{"compound": "monoclinic Al2Ga2S5Se", "space_group": "#5", "system": "-0.75% (001) biaxial strain", "method": "PBEsol", "conduction-band effective mass [mₑ]": 0.43}
{"compound": "monoclinic La2ScInO6", "space_group": "#12", "method": "PBEsol", "conduction-band effective mass [mₑ]": 0.86}
{"compound": "triclinic MgLiCuSnSTe3", "space_group": "#1", "method": "PBEsol", "remark": "doubtful", "conduction-band effective mass [mₑ]": 0.14}
{"compound": "K2TaNbO6", "space_group": "Cm", "system": "+2% uniaxial strain along [001]", "method": "WC", "remark": "doubtful", "conduction-band effective mass [mₑ]": 0.58}